Calculated properties

| crystal | space group | case | theory | remark | result |
|---|---|---|---|---|---|
| monoclinic (P21/c) Hf0.5Zr0.5O2 with La on 3.12% of the cation sites, Sc on 3.12% of the cation sites and compensating vacancies on 1.56% of the O sites | - | stress-free, one quasi-random Hf15Zr15LaScO63 cell | r²SCAN+rVV10 | not checked against measurements | ⟨ε∞⟩ 4.71 |
| nitrogen-on-oxygen substitutional defect in InGaZnO4 (amorphous) | - | mean over 3 sites with 1 In + 2 Ga + 1 Zn around the replaced O | HSE | a learned potential made the glass; not checked against measurements, and a related check on crystals missed; a single hole may be bound too weakly | (+/0) level's depth below the conduction band minimum 0.75 eV; (0/-) level's depth below the conduction band minimum 1.09 eV; (+/0) level relative to the valence band maximum 1.73 eV; (0/-) level relative to the valence band maximum 1.38 eV |
| Ir cluster with 3 atoms on Ir(111) | - | most stable 3D or vertical isomer | r²SCAN+rVV10 | - | shortest intracluster Ir–Ir distance 2.31 Å; shortest adsorbate–Ir(surface) distance 2.46 Å; net atomic charge summed over the cluster, Bader method -0.05 e; total Hirshfeld spin moment of the cluster 1.2 μ_B; adhesion energy relative to the free cluster frozen in its supported geometry (positive = bound) 9.33 eV |
| thermal ALD of TiAl on Al-terminated γ-TiAl(110) from TiCpCl3, then Al(CH3)3 | - | doses: 10 Pa for 2 s then 100 Pa for 10 s, with 5 s purges | a mean-field microkinetic model on optB88-vdW//rev-vdW-DF2 (worse than guessing on published processes) | this model missed its lab check; the model has no sink for the precursor's carbon, so any that stays limits growth; the cycles deposit an excess of the co-reactant's metal, with solid C favoured; the co-reactant alone keeps depositing its own metal | net Al growth per cycle at 400 °C 2.5 atoms/nm²; net Ti growth per cycle at 400 °C 0.012 atoms/nm² |
| orthorhombic antipolar HfO2 (space group No. 61, Pbca) containing neodymium on 18.8% of its cation sites and charge-balancing oxygen vacancies on 4.69% of its O sites | - | unstressed, disorder represented by a single Hf26Nd6O61 quasirandom cell | r²SCAN+rVV10 | the antipolar phase is strongly distorted | ECN of Nd 6.7; mean bond distance of Nd to its bonded neighbours 2.364 Å; ECN of Hf 6.5; mean bond distance of Hf to its bonded neighbours 2.131 Å; ECN of O 3.3; mean bond distance of O to its bonded neighbours 2.156 Å |
| pristine (100) surface of TiN | - | reaction Ru(chd)(CO)3 → Ru(chd)(CO)2* + CO* (Ru(chd)(CO)3 = tricarbonyl(1,3-cyclohexadiene)ruthenium) at a full inhibitor layer of acetic acid (bound by AcOH → C2H3O2* + ½ H2; 5.6 per nm²), less one molecule per cell,, 1.78 nm² supercell, gas pressure 10 Pa | transition-state theory on optB88-vdW//r²SCAN+rVV10 | not checked against measurements; from a constrained structure, not a true saddle; its electronic state is in doubt; the product can fall back, so it assumes a further step that takes 1 s; with estimated vibrations | base-10 logarithm of the per-site net rate in s⁻¹ at 150 °C, assuming no competing reactions -11.2; base-10 logarithm of the per-site net rate in s⁻¹ at 250 °C, assuming no competing reactions -11.0; base-10 logarithm of the per-site net rate in s⁻¹ at 350 °C, assuming no competing reactions -11.7 |
| Al3Hf | I4/mmm | single Al self-diffusion hop by the vacancy mechanism, Al(2b) → Al(4d) jump, d = 2.96 Å, fractional displacement (0, -0.5, 0.25), D0_22 structure | GGA-PBEsol | not checked against measurements | migration barrier 0.74 eV; reverse barrier height Eb(reverse) 1.17 eV |
| a-In–Ga–Zn–O with cation ratio In:Ga:Zn = 4:1:1 | - | O atom (bonded to 1 In and 2 Ga; 3.27 Å from the defect) at interstitial H (charge -1; as a hydroxyl; nearest metals Zn at 2.5 Å, In at 2.8 Å, In at 2.8 Å, Ga at 3.0 Å and Ga at 3.1 Å) | HSE06 on r²SCAN geometries | such values missed their lab check; a learned potential made the glass; it may ionize in a larger cell; metals trap two of the electrons, and in HSE06 such forms are almost never as stable as charge +1 | ¹⁷O quadrupole coupling C_Q (eQV_zz/h) 5.90 MHz |
| gaseous Mo(C2H4)(CO)5 | - | - | ωB97M-V//PBE0-D3(BJ) | - | ground-state spin multiplicity 1 |
| wurtzite AlN with substitutional Zn on 12.5% of cations, charge-compensated by N vacancies on 4.17% of the N sublattice | - | stress-free, Al42Zn6N46 SQS supercell, one configuration, monodomain | GGA-PBEsol | the same calculation in r2SCAN+rVV10 missed its lab check | d33 piezoelectric coefficient 6.7 pm/V; d31 piezoelectric coefficient -2.8 pm/V; d15 piezoelectric coefficient -3.7 pm/V; piezoelectric strain coefficient d33,f of a laterally clamped film, along c 4.91 pm/V |
| a-In–Ga–Zn–O with cation ratio In:Ga:Zn = 1:3:6 | - | O atom (bonded to 2 Ga and 1 Zn; 3.95 Å from the defect) at an O vacancy holding two H (charge +2; as one H on metal and a hydroxyl; the missing O was bonded to 1 Ga and 3 Zn; nearest metals Ga at 1.8 Å, Zn at 2.1 Å, Zn at 2.3 Å, Zn at 2.8 Å and Zn at 3.3 Å) | r²SCAN | such values missed their lab check; a learned potential made the glass; the structure isn't a minimum in HSE06 | ¹⁷O quadrupole coupling C_Q (eQV_zz/h) 5.00 MHz; asymmetry parameter η of the electric field gradient tensor 0.39 |
| gallium arsenide (GaAs) | - | Zn in an interstitial position (Zn(i)), in the lowest-energy configuration along its migration path | HSE | the same calculation in r2SCAN missed its lab check | relaxation volume in charge state +2 with the Fermi level at the valence band maximum 18.8 Å3; relaxation volume in charge state +2 with the Fermi level at the conduction band minimum 56.3 Å3 |